{"formula": "diamond cubic Si", "sg": "Fd-3m", "case": "Mn on Si's site, charge 0, spin 3/2, about C3v symmetry, nucleus: Si with 4 Si at 2.33 to 2.36 Å, 3.96 Å from the atom with the most spin, mean of 3 alike", "xc": "PBEsol on HSE06 geometries", "remark": "may be spin-contaminated", "net unpaired spin inside the atomic Voronoi polyhedron [electrons]": 0.018}
{"formula": "4H-silicon carbide", "case": "(N_i + H_i) complex, 4H polytype, charge +1, spin 1/2, about Cs symmetry, nucleus: Si with 4 C at 1.84 to 1.88 Å, 2.65 Å from the atom with the most spin, mean of 2 alike", "xc": "DFT-HSE06", "net unpaired spin inside the atomic Voronoi polyhedron [electrons]": 0.052, "integrated s spin density inside the atomic PAW sphere [electrons]": 0.006, "net p-electron spin within the atom's projector augmented-wave sphere [electrons]": 0.035, "integrated d spin density inside the atomic PAW sphere [electrons]": 0.009}